{"formula": "bare W(100)", "case": "one impact of a neutral 25 eV He atom, incident along the normal, on a line that passes 0.93 Å from W at the top and 1.44 Å from W 1.5 Å below the top, slab at 0 K, depths below the host's highest atom, negative above it", "xc": "r2SCAN molecular dynamics", "remark": "one trajectory, not a mean", "projectile depth in the 12.5 fs snapshot [Å]": 0.12, "projectile depth in the 14.6 fs snapshot [Å]": 0.44, "projectile depth in the 22 fs snapshot [Å]": 1.38, "projectile depth in the 55.8 fs snapshot [Å]": 4.78, "projectile depth in the 112.9 fs snapshot [Å]": 4.24, "projectile depth in the 186.1 fs snapshot [Å]": 4.79}
{"formula": "clean (110) surface of molybdenum", "case": "one impact of a neutral 75 eV Ar atom, incidence: normal, aim offset: 0.1 Å from center of widest top-layer gap, impact parameters: 1.56 Å (Mo, top) and 1.72 Å (Mo, top), slab: 0 K, depth origin: highest host atom (negative = above)", "xc": "r2SCAN molecular dynamics", "remark": "one trajectory, not a mean", "projectile depth in the 0.7 fs snapshot [Å]": -3.92, "projectile depth in the 4.1 fs snapshot [Å]": -3.27, "projectile depth in the 7.5 fs snapshot [Å]": -2.62, "projectile depth in the 10.9 fs snapshot [Å]": -1.97, "projectile depth in the 14.4 fs snapshot [Å]": -1.32, "projectile depth in the 18.1 fs snapshot [Å]": -0.68}
{"formula": "reconstructed bare β-Si3N4(0001)", "case": "one impact of a neutral 15 eV Ar atom, normally incident, offset 0.1 Å from the centre of the widest interatomic gap at the top, straight-line path 0.24 Å from the N 1.7 Å below the top and 1.54 Å from the Si 1.9 Å below the top, Ts = 0 K, depth positive into the host from its highest atom, negative above", "xc": "r2SCAN molecular dynamics", "remark": "one trajectory, not a mean", "projectile depth in the 1.3 fs snapshot [Å]": -1.69, "projectile depth in the 8.9 fs snapshot [Å]": -1.04, "projectile depth in the 16.8 fs snapshot [Å]": -0.39, "projectile depth in the 24.1 fs snapshot [Å]": 0.11, "projectile depth in the 28.2 fs snapshot [Å]": 0.30, "projectile depth in the 64.9 fs snapshot [Å]": 0.47}
{"formula": "bare Si(100)-p(2×2) surface with asymmetric dimers", "case": "one impact of a neutral 75 eV Ar atom, normally incident, offset 0.1 Å from the centre of the widest interatomic gap at the top, straight-line path 2.00 Å from one Si 1.4 Å below the top and 0.10 Å from a second Si 2.7 Å below the top, Ts = 0 K, depth positive into the host from its highest atom, negative above", "xc": "r2SCAN molecular dynamics", "remark": "the slab is thin for this impact; one trajectory, not a mean", "projectile depth in the 22.2 fs snapshot [Å]": 1.67, "projectile depth in the 23.1 fs snapshot [Å]": 1.75, "projectile depth in the 141.1 fs snapshot [Å]": 4.08, "projectile depth in the 290.4 fs snapshot [Å]": 2.52, "projectile depth in the 494.4 fs snapshot [Å]": -0.01, "projectile depth in the 623.4 fs snapshot [Å]": -2.51}
{"formula": "α-quartz SiO2(0001) with 9.7 geminal silanols per nm², after adding 2.8 HCl per nm²", "case": "one impact of a neutral 25 eV Ar atom, normal impact, aimed 0.1 Å from the top Si atom, perpendicular distances of the path 1.83 Å to H 1.2 Å above the top and 1.46 Å to H 0.7 Å above the top, slab temperature 0 K, depth zero at the host's highest atom, positive into the slab, negative above", "xc": "r2SCAN molecular dynamics", "remark": "one trajectory, not a mean", "projectile depth in the 38.7 fs snapshot [Å]": -1.02, "projectile depth in the 48.8 fs snapshot [Å]": -0.40, "projectile depth in the 72.2 fs snapshot [Å]": -0.25, "projectile depth in the 123.5 fs snapshot [Å]": -0.94, "projectile depth in the 199.5 fs snapshot [Å]": -2.16, "projectile depth in the 250.7 fs snapshot [Å]": -3.03}